* (101)-oriented alpha-cristobalite SiO2 with 4.9 surface NH2 sites per nm², band of the antisymmetric Si-C stretch of CH3 bonded to Si (mixed with the rock of CH3 bonded to Si; symmetric Si-N stretch of NH bonded to two Si; the higher in wavenumber of 2 such; one mode per cell) at the reacting site after the step N-H* + SiMe3(NMe2) → N-SiMe3* + HNMe2, 1.6 nm² cell: PBEsol (remark: such values missed their lab check in r2SCAN+rVV10; one of several forms of this termination; the product may have lower forms) band position (harmonic approximation) 711 1/cm
* substrate-free HfO2 film 6 cation layers thick, cut parallel to the (100) plane of the antipolar Pbca crystal, indexed on a 10.0 × 5.2 × 5.0 Å cell, with 2 NH3 taken up on each face per 26 Å² cell: one-shot HSE06 on r2SCAN+rVV10 orbitals and geometries (remark: not checked against measurements; sensitive to the arrangement of H) change in ionization potential relative to the bare film (from the bulk VBM, averaged over both surfaces) -2.58 eV
* Si, In_Si, in its lowest form at each charge: HSE06 change in defect formation energy at -1.5% volumetric strain under hydrostatic deformation, charge state 0 111 meV, change in defect formation energy at +1.5% volumetric strain under hydrostatic deformation, charge state 0 -109 meV, E_f(ε) − E_f(0) for charge state q = 0, biaxial strain ε = -2% in the (001) plane, most favorable orientation 104 meV, E_f(ε) − E_f(0) for charge state q = 0, biaxial strain ε = +2% in the (001) plane, most favorable orientation -262 meV, strain-induced shift in formation energy for the lowest-energy defect orientation, uniaxial stress along [110], -1% strain, q = 0 -8 meV, strain-induced shift in formation energy for the lowest-energy defect orientation, uniaxial stress along [110], +1% strain, q = 0 -68 meV
* N occupying the oxygen site in a-InGaZnO4, at an O site originally bonded to Zn at 1.96 Å, In at 2.03 Å, In at 2.08 Å: HISS (remark: a learned potential made the glass; not checked against measurements, and a related check on crystals missed; one site in one model) (+/-) transition level below the conduction band 1.23 eV, (+/-) transition level above the valence band 2.04 eV
* GaN (space group P63mc, #186), H interstitial at the c-screw threading dislocation, Burgers vector [0001], line along [0001], lowest core structure found, one defect per 10.4 Å of line: dielectric-dependent r2SCAN hybrid on r2SCAN geometries (remark: the same calculation in r2SCAN missed its lab check in Si) Eb to the dislocation (q = +1, Eb > 0 attractive) 2.19 eV
* aqueous [Ni(CN)(H2O)5]⁺, octahedral, triplet, ligand bound by 1 C; ligand, in any protonation state: cyanide: ωB97M-V/SMD//B3LYP-D4 with no outer waters energy of the highest occupied molecular orbital -10.184 eV, LUMO eigenvalue (state may have diffuse character) 0.473 eV, continuum-model energy of solvation -369.6 kJ mol⁻¹, total dipole moment (COM origin) 10.75 D
* Al(CH3)Cl2 adsorbed on the Al-terminated Al3Ti(110) surface: detailed balance with unit sticking on RPBE//rev-vdW-DF2 (remark: the same calculation in rev-vdW-DF2 missed its lab check on binding energies) log10 of the thermal desorption rate constant k_des in s⁻¹ at 200 °C 7.7, log10 of the thermal desorption rate constant k_des in s⁻¹ at 300 °C 9.3, log10 of the thermal desorption rate constant k_des in s⁻¹ at 400 °C 10.3
* bare InP (001) slab with a mixed-dimer 2×4 reconstruction, neutral Bi atom on P's site, 2.77 nm² cell: RPBE//r2SCAN+rVV10 (remark: r2SCAN+rVV10 missed its lab check) segregation energy from the seventh atomic layer to the top atomic layer (negative if favourable) -1.33 eV, segregation energy from the seventh atomic layer to the third atomic layer (negative if favourable) -0.57 eV, segregation energy from the seventh atomic layer to the fifth atomic layer (negative if favourable) -0.14 eV
* (110)-cut slab of B1-MgO (Fm-3m) with 10 cationic layers and vacuum on both sides, at -2% biaxial strain, bare: r2SCAN+rVV10 (remark: not checked against measurements) ⟨M–O⟩ bond length of 4-coordinated surface O atoms 2.04 Å, mean Bader charge of 4-coordinate oxygen at the surface -1.64 e
* (111) surface of aluminum carrying 3.6 Cl per nm² on the terrace, etch step *AlCl + *Cl → AlCl2(g) (the Al is an adatom, and takes Cl from the terrace), 1.10 nm² cell: r2SCAN+rVV10 (remark: other bonds change too; the saddle may be that of another motion) ΔZPE‡ (relative to the start of the reaction path) -0.01 eV
* bare Cu(100), ordered monolayer of the phosphonic acid C12H27O3P (R-PO(OH)2 → RPO3H* + ½ H2, R = dodecyl): BEEF-vdW on rev-vdW-DF2 geometries (remark: not checked against measurements; a small difference, which magnifies errors; at one density or more, a proton has passed between the heads, so the equation gives their average form) ΔE_rxn per additional molecule for a coverage change from 4.51 to 5.26 nm⁻² (exothermic if negative) -1.1 eV
* hydroxylated m-ZrO2(-111) with 2.3 terminal OH, 2.3 bridging OH and 2.3 adsorbed H2O per nm², band of the O-H stretch of OH bonded to Zr (3 modes per cell), 1.3 nm² cell: PBEsol (remark: not checked against measurements; rough, from few k-points) IR intensity per cell summed over both in-plane directions 26 km/mol
* polar orthorhombic (Pca21) HfO2 with Gd on 12.5% of the cation sites and Ta on 12.5% of the cation sites, stress-free, one quasi-random Hf24Gd4Ta4O64 cell: LDA (remark: not checked against measurements) unit-cell dimension a 5.203 Å, b 5.011 Å, lattice parameter c 5.031 Å
* *CH2C(C)CH2 → *CH2C(C)CH + *H over Mo(111): r2SCAN+rVV10//rev-vdW-DF2 (remark: not checked against measurements) ΔE_rxn (species adsorbed separately) -0.52 eV
* reaction MoI2(g) + e⁻ → MoI⁺(g) + I⁻(g) + e⁻: ωB97M-V//ωB97X-D3(BJ) (remark: not checked against measurements) 0 K thermochemical limit for the reaction 7.38 eV
* overlayer of Cl atoms on C49-TiSi2(021) (Si termination, a < c < b), 1.36 nm² cell: RPBE//rev-vdW-DF2 (remark: not checked against measurements; the surface itself rearranges; at best metastable in rev-vdW-DF2; lies above a mixture of thinner and denser layers in rev-vdW-DF2; may be far too high, as forms that rebuild the surface were set aside) E_f per adsorbate at 11.8 nm⁻² (average, referenced to Cl2(g)) -1.29 eV
* gaseous 1,4-di-tert-butyl-1,4-diazabutadiene (tBu-dad), C atom (bonded to N and 3 C; one of 2 alike), isolated molecule: r2SCAN on r2SCAN+rVV10 geometries Bader atomic charge q(C) in the electronic ground state 0.41 e, Bader atomic charge q(C) in the core-hole final state, hole charge counted -0.70 e
* aqueous half-reaction [Ti(OH)4(H2O)2] + H⁺ + e⁻ ⇌ [Ti(OH)3(H2O)3]: LC-ωPBE-D3(BJ)/SMD//B3LYP-D4 with no outer waters (remark: the same calculation in ωB97M-V/SMD missed its lab check; the method's mean absolute error on like measurements is 0.44 V) standard redox potential (vs. SHE) -0.25 V
* H3PO4-assisted hydrolysis of the Si–N bond in the silicon nitride cluster model Si(NH2)3-NHSiH3 in aqueous solution, 3 further explicit waters, etchant at 1 mol/L, associative path: PBE0-D3(BJ)/SMD//B3LYP-D4 (remark: this method missed its lab check; the change with temperature is unreliable; probably overstates the barrier, as another protonated group would leave first; ωB97M-V's Si-N barriers are far below those from measured etch rates) per-bond log10 TST rate (rate in s⁻¹) for 1 M etchant at T = 80 °C 1.4, per-bond log10 TST rate (rate in s⁻¹) for 1 M etchant at T = 160 °C 3.7
* hexagonal GaN (P63mc) in which Si substitutes for 2.08% of the N (dopant concentration 9.2×10²⁰ cm⁻³), periodic array of neutral dopants, at the undoped r2SCAN lattice, no spin-orbit coupling: LAK on r2SCAN geometries (remark: not checked against measurements) shift of the conduction band minimum on doping, referenced to the host atomic cores 0.102 eV, unfolded weight at the conduction band edge Ec 94 %, silicon character of the conduction band edge 0.7 %, exchange splitting of the conduction band minimum (minority minus majority spin) 0.013 eV
* one Na atom on free-standing graphene with a 21.8° tilt boundary of pentagons and heptagons: r2SCAN+rVV10 (remark: not checked against measurements) ΔE‡ for passage through the sheet, relative to the landing site 9.93 eV
* gaseous ZnMe(nBu)⁺, doublet, cation of: butyl(methyl)zinc: ωB97X-D3(BJ) E_ZPE 4.239 eV
* capacitor stack at 0 V (film: wurtzite Al0.67Sc0.33N (0001), both electrodes: N-terminated WN (0001)), 8 cation planes thick, ordered alloy with zigzag chains of the rarer cation, NiAs-type WN strained to fit the film, abrupt single-domain model, planes counted from the interface that the polarization points away from: r2SCAN+rVV10 (remark: not checked against measurements; an electrode reconstructed) Bader charge averaged over the cations in cation plane 1 2.24 e, Bader charge averaged over the cations in cation plane 2 2.23 e, Bader charge averaged over the cations in cation plane 3 2.23 e, Bader charge averaged over the cations in cation plane 4 2.23 e, Bader charge averaged over the cations in cation plane 5 2.23 e, Bader charge averaged over the cations in cation plane 6 2.23 e
* clean (0001) facet of Ru, inhibitor layer of chlorotrimethylsilane (bound by SiMe3Cl → SiC3H8Cl* + ½ H2), 1.57 nm² cell: rev-vdW-DF2//r2SCAN+rVV10 (remark: r2SCAN+rVV10 missed its lab check on layers' densities and losses; a denser layer of further products may form; a molecule has in effect broken; another form might fill its gaps) reaction energy per added molecule from 0.6 to 1.9 per nm² -1.09 eV
* germanium-doped monoclinic ZrO2, S.G. P21/c, 6.25% cation-site doping, 1.56% of O sites vacant and uncompensated, stress-free, one quasi-random Zr30Ge2O63 cell: PBEsol (remark: not checked against measurements) total energy relative to the ferroelectric orthorhombic phase (Pca21) -47.2 meV per formula unit
* gas-phase dissociation MePO3H2⁺ → CH3P(O)OH⁺ + OH, parent molecule: methylphosphonic acid: ωB97M-V//ωB97X-D3(BJ) (remark: not checked against measurements) ΔE_diss(0 K) 2.46 eV
* bare, unpassivated (110) NiAl, surface Al atom (bonded to 6 Ni and 4 Al, and to Cl of the adsorbate; 0.1 Å below the adsorbate-free surface's top heavy atom; one of 3 alike) beside reacted WCl6 (split into Cl4W (on Al and Ni) and 2 × Cl (on Al and Ni)), coverage 1.08 per nm²: RPBE ΔSCF on r2SCAN+rVV10 geometries (remark: its lab check passed, but had no case like this; other products may be lower) Al 2p3/2 binding energy shift relative to the substrate peak 0.43 eV
* gas-phase reaction e + TaO(NH2) → Ta(NH2) + O⁺ + 2e: r2SCAN-D4//ωB97X-D3(BJ) (remark: not checked against measurements) 0 K thermochemical limit for the reaction 21.83 eV
* amorphous In-Ga-Zn-O (In:Ga:Zn = 3:2:1), Ga atom (bonded to 4 O; to 5 O without the defect; 2.28 Å from the defect) at an O vacancy holding one H (charge +1; as H on metal; the missing O was bonded to 2 In and 2 Ga; nearest metals In at 2.0 Å, Ga at 2.3 Å, In at 2.3 Å, Ga at 2.4 Å and In at 2.9 Å): r2SCAN (remark: not checked against measurements; a learned potential made the glass; without the cell's charged background, about 0.2 eV higher per unit of positive charge; with the core hole its sign may differ) initial-state Ga 1s core-level binding energy shift relative to the Ga average in the defect-free film 0.86 eV, ΔEB(Ga 1s, initial state) with respect to the same site in the defect-free cell 0.41 eV
* transition state of the gas-phase reaction Hf(CH3)2Cp2 + SiH3NHSiH3 → Hf(N(SiH3)2)(CH3)Cp2 + CH4, singlet path; second reactant: a molecular model of an imide bridge; surface modeled: silicon nitride: ωB97X-D3(BJ) magnitude of the imaginary vibrational frequency 1129 1/cm, Hf–H distance for the extra bond between the two reactants 2.15 Å, Mayer bond order of the extra hafnium–hydrogen bond connecting the two reactant fragments 0.19, net Hirshfeld charge on the first reactant moiety 0.12 e
* the aqueous cleavage of the Si-O bond of SiF2-O in the ring SiF2O(SiH2O) (a cluster model of strained SiO2) by water, 3 further explicit waters, in pure water, associative path: r2SCAN-D4/SMD//B3LYP-D4 (remark: this method missed its lab check; rough, as its top isn't a saddle) Gibbs free energy of activation ΔG‡ at 25 °C for the greatest climb from the reactants or any previously reached minimum 23.0 kJ mol⁻¹, log10 of the Eyring rate constant per bond (s⁻¹) in pure water at 25 °C 8.8
* AlH3I adsorbed on the Al-terminated Al3Ta(110) surface: RPBE//rev-vdW-DF2 (remark: the same calculation in rev-vdW-DF2 missed its lab check) formation energy, ΔE_form, using solid Al, HI gas and H2 gas as references -1.78 eV